Calculated properties

## tetragonal W2Ir3Zn [P4/mmm], Cd at the Zn position, 1 of 4 replaced
PBEsol results
density of states within about 0.4 eV of the Fermi energy: 0.492 states/eV per atom

## monoclinic CsC2N5 [C2/c]
HSE06 results
remark: doubtful: it relaxed to a cell whose proportions differ from the given one's by over 8%
calculated widest band gap in the vicinity of the Fermi level: 5.922 eV
calculated gap between the highest occupied and lowest unoccupied levels: 5.922 eV

## trigonal Ta5Nb3C2N2 [P3m1], Sb at the Nb position (site 1 of 3), 1 of 12 replaced
HSE06 results
remark: doubtful: it includes the strain energy of another functional's geometry
substitution energy: 4.7 eV

## tetragonal WRh2Cu [I4/mmm]
HSE06 results
calculated E_gap: 0.0 eV